Computed values

MgCoGa2 (space group P21/c), (010) surface, 3.6 Å film
functional: HISS
remark: doubtful: it includes the strain energy of another functional's geometry
surface energy σ: 1.29 J/m²

TiPt5 (space group Cmmm), (100) surface, 5.8 Å film
functional: DFT (PBEsol)
density of states within about 0.2 eV of the Fermi energy: 0.747 states/eV per atom

CrMnSe₄ (space group P2/m), 2D form, 1 layer thick
functional: r2SCAN+rVV10
density of states within about 0.2 eV of the Fermi energy: 0.305 states/eV per atom
spin polarisation near the Fermi level: 62.39 %
largest on-site spin moment: 3.279 μB

FeMn6Pd (space group Pmm2)
functional: DFT (PBEsol)
magnetic moment: 0.01 μB/atom

Al₃InSe₄ (space group Cm)
functional: r2SCAN+D3(BJ)
volume per atom: 26.0 Å³ per atom

Cu2Al3 (space group P-3m1), (11-20) surface, 6.1 Å film
functional: r2SCAN meta-GGA
remark: doubtful
density of states within about 0.2 eV of the Fermi energy: 0.239 states/eV per atom

CdAl4SbP3Se (space group Pm)
functional: EV93
hole conductivity effective mass (directional harmonic mean): 0.346 m₀

Cu2Ni3Sn2 (space group Cm), (010) surface, 9.7 Å film
functional: HISS
remark: doubtful: it includes the strain energy of another functional's geometry
surface energy σ: 1.17 J/m²

CaZrSi2O7 (space group C2), Bi substituting for Si, 1 in 6
functional: HISS
calculated widest band gap in the vicinity of the Fermi level: 3.057 eV
calculated energy gap between occupied and unoccupied states: 2.031 eV
M_tot per cell: 1 μB
largest on-site spin moment: 0.309 μB

Y2PtTe (space group R3m), (11-20) surface, 12.4 Å film
functional: DFT (PBEsol)
calculated band gap: 0.00 eV

Au₃InSbBi (space group P2₁/m), (010) slab, 4.1 Å thin film
functional: r2SCAN meta-GGA
WF: 4.40 eV

Sn₃AsTe₂ (space group C2/m), (001) slab, 13.1 Å thin film
functional: r2SCAN+rVV10
remark: doubtful: it includes the strain energy of another functional's geometry
surface energy σ: 0.35 J/m²

Ga3AlAs4 (space group R3m), Pb substituting for Al (site 2 of 2), 1 in 6
functional: r2SCAN meta-GGA
calculated energy gap between occupied and unoccupied states: 0.000 eV

Na₃WO₃F₃ (space group R3)
functional: DFT-LDA
remark: doubtful
hole conductivity effective mass (directional harmonic mean): 8.146 m₀

Hf₂In₄Ga (space group P4/mbm), neutral gallium interstitial, 28-atom simulation cell
functional: r2SCAN-L
remark: doubtful
n at 589 nm: 3.727

NiPd₅Fe₂ (space group I4/mmm)
functional: DFT (PBEsol)
density: 10.79 g/cm³
average nearest-neighbor distance: 2.666 Å
lattice parameter along the a axis: 5.380 Å
c: 7.471 Å
mean interatomic distance between nickel and its 12 nearest neighbouring atoms: 2.674 Å
mean interatomic distance between palladium and its 12 nearest neighbouring atoms: 2.674 Å